According to HSE06-D3(BJ)//r2SCAN+rVV10, the etch step Cl(g) → Cl (on the site's own Si), with the surface's Ge-Si parted (the first reaction of Cl• near the Si-Si back bond of (*Ge)(*Si)SiCl2; once the site has reacted with 1 Cl2) on Si0.5Ge0.5(100)-(2×1), with one Cl on each dimer atom (1.22 nm² cell) (remark: this method missed its lab check on barriers; another bond may react more easily; includes the strain of a crowded layer; its electronic state is in doubt; one random arrangement of the alloy; semilocal DFT tends to lower or remove radicals' barriers; the etchant has already bound at the start; the saddle may be that of another motion) has an activation barrier (from the start of the path) of 0.27 eV.